formula, symmetry, case, theory, remark, surface energy σ [J m-2]
(211) AsNiZn surface, P4/nmm, spin-restricted, DFT-r2SCAN, -, 0.95
Ca6IrCu5As6, P-62m, (11-23) surface, DFT-r2SCAN, -, 1.03
Pt5Sb3, Pbam, (101) surface, DFT-r2SCAN, perhaps lowered by a distortion, 0.59
(120) BNb12Si11 surface, Amm2, -, DFT-r2SCAN, -, 1.76
(001) Li2MgNb4O8 surface, P2/m, -, DFT-r2SCAN, -, 1.12
(100) GeIn2N4Zn surface, I-42m, -, DFT-r2SCAN, -, 2.01
(02-21) Al3FeScZr surface, R3m, -, DFT-r2SCAN, -, 1.71
(010) BCNb2 surface, Cmcm, -, DFT-r2SCAN, -, 2.21
(100) Ag2Li3Mg3Na4Te8 surface, P1, -, DFT-r2SCAN, -, 0.32
BaSrIr, P21/m, (10-1) surface, r²SCAN+rVV10, -, 0.40
(221) Pt3Th surface, Pm-3m, -, DFT-r2SCAN, -, 1.50
(102) RhTcV6 surface, I4/mmm, -, DFT-r2SCAN, -, 3.32
(0001) BiTe3Y surface, R3m, -, r²SCAN+rVV10, -, 0.18
(11-22) CuS7SnY3 surface, P63, -, DFT-r2SCAN, may be polar, 0.73
(0001) Ac5P4RbTe2 surface, P-3m1, -, DFT-r2SCAN, may be polar, 0.86
(213) Al2CuN4P surface, I-4, -, r²SCAN+rVV10, may be polar, 2.71
(118) Al2Ni8Si surface, I4/mmm, spin-restricted, DFT-r2SCAN, -, 2.23
(112) orthorhombic perovskite BaCeO3 surface, Pnma, -, DFT-r2SCAN, -, 0.89
Ta6NiRh, Pm-3, "(201) surface, no spin", DFT-r2SCAN, -, 2.93
(100) HfMo7 surface, C2/m, -, DFT-r2SCAN, -, 3.08
(312) Au2CaO2 surface, I41/amd, -, r²SCAN+rVV10, perhaps lowered by a distortion, 0.80
(103) stannite-type CdCu2SiTe4 surface, -, -, r²SCAN+rVV10, -, 0.54
Ir5Sn7, I4mm, (312) surface, DFT-r2SCAN, -, 1.24
(102) MgO4TiV surface, P4122, -, r²SCAN+U, may be polar, 1.64